DFT results

Formula & System & Method & Remark & Arrhenius activation energy at 250 °C, relative to the adsorbed state [eV] & log₁₀ of the Arrhenius prefactor for the surface reaction starting from the adsorbed state, in s⁻¹, at 250 °C & log10(k/s⁻¹) from the adsorbed state at 250 °C & log kb (base 10, backward reaction, s⁻¹) at 250 °C & log10 of the forward turnover frequency in s⁻¹ at 250 °C, neglecting the reverse reaction \\
\hline
amorphous Si3N4 with 4.3 NH2 and 4.3 NH per nm² & reaction [C5HF6O2]* + RuO4 → [C5HF6O2]O2RuO2* at a full inhibitor layer of hexafluoroacetylacetone (enol) (bound by Hhfac + NH2* → C5HO2F6* + NH3; 1.7 per nm²), less one molecule per cell,, 1.16 nm² cell, gas at 10 Pa & transition-state theory on r2SCAN+rVV10 & not checked against measurements; its edge-sharing tetrahedra may be unusually reactive; one patch of a glass that a learned potential made; the slab has a lower form; with estimated vibrations & 0.68 & 11.9 & 5.3 & -0.9 & 0.7 \\